DFT results

Formula  System  Functional  Remark  Result
bare TiN(100)  RuO4 adsorbed on a full inhibitor layer of butyltrihydroxysilane (bound by Si(nBu)(OH)3 → SiC4H11O3* + ½ H2; 5.6 per nm²), less one molecule per cell,, 1.78 nm² cell  transition-state theory on r2SCAN+rVV10  not checked against measurements; its electronic state is in doubt; the adsorbed precursor is ionized, so this holds only at about one per cell; with estimated vibrations  log10(A_des / s⁻¹) for molecular desorption at 250 °C 15.4
amorphous Al2O3 with 7.2 OH per nm², carrying the product of O-H* + Mo(PhEt)2 → O-Mo(PhEt)(PhEt·H)*  H2 adsorbed, 2.22 nm² cell  transition-state theory on r2SCAN+rVV10  not checked against measurements; one patch of a glass that a learned potential made; the slab has a lower form  log10(A_des / s⁻¹) for molecular desorption at 250 °C 12.4; lg(k_des/s⁻¹), molecular desorption, T = 150 °C 12.8; lg(k_des/s⁻¹), molecular desorption, T = 250 °C 12.8; lg(k_des/s⁻¹), molecular desorption, T = 350 °C 12.7; lg(k_des/s⁻¹), molecular desorption, T = 450 °C 12.6
wurtzite CoO(0001) with 5.7 bridging OH per nm² (a model of native cobalt oxide)  HfCl4 adsorbed on a full inhibitor layer of butanethiol (bound by BuSH + OH* → C4H9S* + H2O; 5.7 per nm²), less one molecule per cell,, slab cell with a surface area of 1.40 nm²  transition-state theory on r2SCAN+rVV10  not checked against measurements; with estimated vibrations  log10(A_des / s⁻¹) for molecular desorption at 250 °C 17.9; lg(k_des/s⁻¹), molecular desorption, T = 150 °C 6.1; lg(k_des/s⁻¹), molecular desorption, T = 250 °C 8.4; lg(k_des/s⁻¹), molecular desorption, T = 350 °C 9.9
W(110) (clean surface)  HfCl4 adsorbed on a full inhibitor layer of trimethoxy(propyl)silane (bound by Si(nPr)(OMe)3 → SiC5H13O2* + CH2O* + ½ H2; 2.0 per nm²), slab cell with a surface area of 1.48 nm²  transition-state theory on r2SCAN+rVV10  not checked against measurements; a state may have taken a lower form of the layer; with estimated vibrations  log10(A_des / s⁻¹) for molecular desorption at 250 °C 18.3